| Compound | System | Method | Remark | Quadrupole coupling C_Q of ¹¹⁵In [MHz] |
|---|---|---|---|---|
| amorphous InGaZnO4 of low density (5.53 g/cm³) | In atom (bonded to 6 O; 3.96 Å from the defect) at an O vacancy holding one H (charge -1; as H on metal; the missing O was bonded to 1 In and 2 Zn; nearest metals Zn at 1.2 Å, In at 1.9 Å, Zn at 2.1 Å, Ga at 3.1 Å and Zn at 3.7 Å) | HSE06 on r²SCAN geometries | such values missed their lab check, which had only other elements; a learned potential made the glass; metals trap two of the electrons, and in HSE06 such forms are almost never as stable as charge +1; includes a lasting rearrangement of the glass | 118 |